Calculated properties

Within PBEsol, Mg2ZrTaN4 (P2/m, #10) is found to have a volume of 11 Å³/atom.
Within LDA+SOC, Zr3TiAs4 (P3m1, #156) (remark: doubtful: it includes the strain energy of another functional's geometry) is found to have an energy of formation of -1.2 eV/atom.
Within MACE-MPA-0 (machine-learned potential), InCuAl2O4 (P-6m2, #187) is found to have a bulk modulus of 144 GPa.
Within rMS-RPBEl, Si2Ge (P6_3/mmc, #194) (on the lattice of Ni2Ge) is found to have a density of states within about 0.2 eV of the Fermi level of 0.387 states/eV per atom.